Simulation summary

[MEAM (force field)] CoFe₆ [R3̄m]: volume = 12 Å³ per atom
[HSE06 hybrid DFT] Co2Pt3Cu7 [Cmmm]: density of states within about 0.4 eV of the Fermi level = 0.223 states/eV per atom, spin polarisation near the Fermi level = -14.34 %, largest spin moment on one atom = 2.599 μB
[AM05] ThCr2Si2-type Co₂LaSi₂ [I4/mmm], neutral silicon antisite on the cobalt site, 25-atom supercell, referenced to the pure elements (remark: doubtful: it includes the strain energy of another functional's geometry): formation energy = 0.6 eV
[SG4] Ga₂PtHf₂ (100) surface [C2/m], film thickness 9.0 Å: work function = 4.1 eV
[DFT (PBEsol)] BiSn₂Pd₉ [P4/mmm]: density of states within about 0.4 eV of the Fermi level = 0.349 states/eV per atom
[DFT (PBEsol)] Zn₄RhIrSi₂, (11-20) film, thickness ~8 Å, Co replacing the outermost Ir atoms: mean distance to the nearest neighbour = 2.377 Å, height between the outermost atoms = 6.134 Å, distance from a replaced site to the nearest atom of the rest of the film = 2.129 Å
[PET-MAD-S 1.6 (machine-learned potential)] ordered Sc₀.₇₅In₀.₂₅N [Cmmm], yttrium substituting for scandium (site 3 of 3), 1/12 substitution: substitution energy = 0.7 eV
[r2SCAN meta-GGA] WNiO₄ (001) surface [P2₁/c], film thickness 5.0 Å: net magnetic moment = 0.3 μB per atom